First-principles data

Q: What does RPBE give for the (11-20) surface of TiSiC2 in P3m1 (4.9 Å film)?
A: The ionisation energy is 4.07 eV.

Q: What does GGA-PBE give for the (11-20) facet of CuPt-ordered GaAs$_{0.5}$Sb$_{0.5}$ (8.5 Å thick film)?
A: The CBM depth below vacuum is 3.96 eV.

Task: estimate the GGA-PBEsol result for Si$_{3}$GeSn$_{2}$ in P3m1.
Answer: E$_{f}$ 0.12 eV atom⁻¹

Task: estimate the MACE-MPA-0 (machine-learned potential) result for V$_{2}$MnCo in P4/mmm.
Answer: elastic modulus C$_{44}$ 71.09 GPa, isotropic Poisson ratio (VRH) 0.355, longitudinal acoustic velocity (polycrystalline average) 6.152 km s⁻¹, polycrystalline shear wave velocity 2.919 km s⁻¹ and elastic Debye temperature θ$_{D}$ 427.3 K